Task: estimate the PET-OMat-S (machine-learned potential) result for the (11-20) surface of Sr4Te3 (space group R-3m) (11.5 Å film).
Answer: specific surface energy 0.43 J/m²

Task: estimate the SevenNet-l3i5 (machine-learned potential) result for a (110) slab of Ti<sub>4</sub>AgZn (space group No. 123) (4.2 Å film).
Answer: specific surface energy 1.24 J/m²

Task: estimate the PET-OMAD-S (machine-learned potential) result for a (100) slab of CaCu<sub>2</sub>Al<sub>2</sub> (space group No. 129) (8.3 Å film).
Answer: specific surface energy 1.09 J/m²

Q: What does r²SCAN give for a (001) slab of V<sub>11</sub>Mo (space group No. 71) (12.6 Å film)?
A: The specific surface energy is 2.77 J/m².

Task: estimate the MACE-MPA-0+D3(BJ) (machine-learned potential) result for a (010) slab of BaCaSi (space group No. 62) (10.0 Å film).
Answer: specific surface energy 0.72 J/m²

Task: estimate the HISS result for a (100) slab of ZrPd<sub>6</sub>Au<sub>2</sub> (space group No. 12) (4.2 Å film) (remark: doubtful: it includes the strain energy of another functional's geometry).
Answer: specific surface energy 1.57 J/m²

Task: estimate the PET-OMat-S (machine-learned potential) result for a (100) slab of VGe<sub>2</sub> (space group No. 139) (6.5 Å film).
Answer: specific surface energy 1.51 J/m²

Q: What does HSE06 give for a (11-20) slab of RbZnP (space group No. 194) (8.1 Å film)?
A: The specific surface energy is 0.41 J/m².

Task: estimate the r²SCAN result for a (100) slab of V<sub>5</sub>Ru<sub>2</sub>Fe (space group No. 139) (10.3 Å film).
Answer: specific surface energy 2.98 J/m²

Task: estimate the r²SCAN result for a (10-11) slab of La<sub>6</sub>Al<sub>7</sub> (space group No. 166) (14.9 Å film).
Answer: specific surface energy 1.03 J/m²

Q: What does r²SCAN give for a (10-10) slab of La<sub>6</sub>Ag<sub>2</sub>Zn (space group No. 164) (14.1 Å film)?
A: The specific surface energy is 0.77 J/m².

Q: What does PET-OMAD-S (machine-learned potential) give for a (110) slab of Ti<sub>8</sub>Ir<sub>2</sub>Ga (space group No. 12) (12.3 Å film)?
A: The specific surface energy is 2.15 J/m².

Q: What does PBEsol give for a (010) slab of Ag<sub>3</sub>BiTe<sub>4</sub> (space group No. 31) (15.5 Å film)?
A: The specific surface energy is 0.22 J/m².

Task: estimate the PET-MAD-S 1.6 (machine-learned potential) result for a (010) slab of PtPdTe<sub>2</sub>Se<sub>2</sub> (space group No. 14) (6.5 Å film).
Answer: specific surface energy 0.31 J/m²

Task: estimate the PBEsol result for a (010) slab of NbPtSi (space group No. 62) (9.5 Å film).
Answer: specific surface energy 2.60 J/m²

Q: What does HISS give for a (101) slab of Ti<sub>5</sub>AlPb<sub>2</sub> (space group No. 140) (11.6 Å film) (remark: doubtful: it includes the strain energy of another functional's geometry)?
A: The specific surface energy is 1.65 J/m².

Q: What does HSE03+SOC give for a (100) slab of Pt<sub>4</sub>CuSn (space group No. 12) (4.4 Å film) (remark: doubtful: it includes the strain energy of another functional's geometry)?
A: The specific surface energy is 1.36 J/m².

Q: What does optB88-vdW give for a (010) slab of SrCa<sub>2</sub>Te<sub>3</sub> (space group No. 71) (9.6 Å film) (remark: doubtful: it includes the strain energy of another functional's geometry)?
A: The specific surface energy is 0.44 J/m².

Q: What does r²SCAN give for a (010) slab of Ag<sub>2</sub>HgSiS<sub>3</sub>Te (space group No. 8) (7.9 Å film)?
A: The specific surface energy is 0.24 J/m².

Task: estimate the PET-OMAD-S (machine-learned potential) result for a (100) slab of Hf<sub>2</sub>TaMoSi<sub>2</sub> (space group No. 31) (3.5 Å film).
Answer: specific surface energy 2.58 J/m²

Q: What does r²SCAN+D3(BJ) give for a (110) slab of K<sub>3</sub>NbSe<sub>2</sub>Te<sub>2</sub> (space group No. 42) (20.2 Å film)?
A: The specific surface energy is 0.30 J/m².

Q: What does SevenNet-0 (machine-learned potential) give for a (010) slab of NaC (space group No. 71) (13.5 Å film)?
A: The specific surface energy is 0.51 J/m².

Q: What does r²SCAN+rVV10 give for a (001) slab of ZrCo<sub>4</sub>Ge<sub>6</sub> (space group No. 121) (12.8 Å film)?
A: The specific surface energy is 1.51 J/m².

Q: What does PBEsol give for the (110) surface of Mg4Sc5Al (space group P4/mmm) (9.9 Å film)?
A: The specific surface energy is 1.24 J/m².